Calculated properties

Crystal & Symmetry & Case & Functional & Remark & Result \\
\hline
LiOsO3 & R-3c, no. 167 & - & GGA-PBEsol & - & mean atomic volume 9.7 Å³/atom \\
LiScF4 & R-3m & - & LAK & doubtful & hole eff. mass (directional harmonic avg.) 2.683 m_0 \\
Sc3BBi & Pm-3m, no. 221 & - & MACE-MPA-0 (machine-learned potential) & - & formation energy per atom -0.54 eV atom⁻¹ \\
ordered GaSe0.75S0.25 & - & atomically thin sheet, in-plane strain: +1%, biaxial & GGA-PBEsol & - & average electron effective mass 0.18 m_0 \\